DFT results

compound, symmetry, theory, remark, "energy of mixing ΔE_mix (reference states: Ba₃Mn₂O₈ and Sr₃Mn₂O₈, both in space group R-3m) [meV atom⁻¹]"
BaSr₂Mn₂O₈, R3m, r2SCAN meta-GGA, doubtful: the cell and its end members may not have kept one structure, 16.94